Computed values

With SOGGA, we obtain for Al substituting for In in Ti3InN [Pm-3m] (1 in 8) a calculated occupied-unoccupied gap of 0.000 eV. Calculations on a phosphorus-on-oxygen substitution in škáchaite (CaCoC2O6) (1/24 substitution) with DFT-PBEsol yield a calculated occupied-unoccupied gap of 0.123 eV. Calculations on a neutral I vacancy in Ca2PbI6 [P-31m] (27-atom cell) with DD-r2SCANH yield a calculated occupied-unoccupied gap of 2.325 eV, a total spin magnetic moment of the cell of 1 μB and a largest atomic spin magnetic moment of 0.253 μB. Calculations on a germanium-on-indium substitution (site 2 of 4) in ordered In0.8Al0.2P0.4As0.6 [P1] (1/12 substitution) with DFT-PBEsol yield a calculated occupied-unoccupied gap of 0.000 eV. With DFT-HSE06, we obtain for a nitrogen-on-oxygen substitution (site 3 of 5) in alpha-nickel molybdate [C2/m] (doped with 6.25% nitrogen) a calculated occupied-unoccupied gap of 1.611 eV, a total spin magnetic moment of the cell of 7 μB and a largest atomic spin magnetic moment of 1.711 μB. Calculations on N substituting for O (next to 3 Ni) in Ni3ZnO7 [R-3] (1 in 28) with DFT-PBEsol yield a calculated occupied-unoccupied gap of 0.242 eV. Calculations on Si substituting for Ga (site 2 of 3) in Ga5Al3Sb8 [Cm] (20% Si) with DFT (LDA) yield a calculated occupied-unoccupied gap of 0.000 eV. With DFT-PBEsol, we obtain for a bromine-on-chlorine substitution (1-fold site) in diaboleite (H4Pb2CuO4Cl2) (1/4 substitution) a calculated occupied-unoccupied gap of 0.127 eV. Calculations on a hydrogen-on-oxygen substitution in BaB2PbO6 [R-3] (1/24 substitution) with HISS yield a calculated occupied-unoccupied gap of 1.550 eV, a total spin magnetic moment of the cell of 1 μB and a largest atomic spin magnetic moment of 0.214 μB. Calculations on In substituting for Nb in fergusonite YNbO4 [C2/c] (1 in 4) with DSH yield a calculated occupied-unoccupied gap of 3.739 eV, a total spin magnetic moment of the cell of 2 μB and a largest atomic spin magnetic moment of 0.752 μB. Calculations on a neutral Mo vacancy in MgZnMo2N4 [P-3m1] (32-atom cell) with DFT-HSE06 (remark: doubtful: the moment doesn't fit the electron count, so bands are partly filled on this k-mesh) yield a calculated occupied-unoccupied gap of 0.000 eV, a total spin magnetic moment of the cell of 0.500 μB and a largest atomic spin magnetic moment of 0.122 μB. With DFT-HSE06, we obtain for Cs3IrO4 [I4/mmm] a calculated occupied-unoccupied gap of 1.614 eV and a largest atomic spin magnetic moment of 0.811 μB. With optB86b-vdW, we obtain for a neutral interstitial oxygen atom in In6P4AsSb [C2] (36 atoms per supercell) a calculated occupied-unoccupied gap of 0.071 eV. Calculations on As substituting for Se in Ag3TeSe3Br [R3m] (1 in 12) with DFT-HSE06 yield a calculated occupied-unoccupied gap of 0.930 eV, a total spin magnetic moment of the cell of 1 μB and a largest atomic spin magnetic moment of 0.385 μB. With DFT-HSE06, we obtain for a nickel-on-cadmium substitution in chalcopyrite cadmium silicon phosphide (1/10 substitution) a calculated occupied-unoccupied gap of 1.119 eV. With DFT-HSE06, we obtain for a tungsten-on-scandium substitution in ScRhZn4 [F-43m] (1/4 substitution) (remark: doubtful: the moment doesn't fit the electron count, so bands are partly filled on this k-mesh) a calculated occupied-unoccupied gap of 0.000 eV, a total spin magnetic moment of the cell of 3.5 μB and a largest atomic spin magnetic moment of 2.057 μB.